1. Ba4GeO3 in Cmcm: r2SCAN shear modulus 26 GPa, Young's modulus 67 GPa
2. KNa(HNO3)4(NO3)2 in P1: r²SCAN+rVV10 shear modulus 7 GPa, Young's modulus 19 GPa
3. PdBi3 in P2/c: r2SCAN shear modulus 15 GPa, Young's modulus 42 GPa
4. TlNbV2O8 in P21/m: r2SCAN shear modulus 10 GPa, Young's modulus 26 GPa